PBEsol on HSE06 geometries gives Tc on Ga's site in beta-Ga2O3 in C2/m (charge +3, spin 1/2, on the Ga site with 4 O at a mean 1.84 Å, about Cs symmetry) a sum of Ga atomic spin populations of 0.04 electrons, a sum of O atomic spin populations of 0.34 electrons and a sum of Tc atomic spin populations of 0.62 electrons.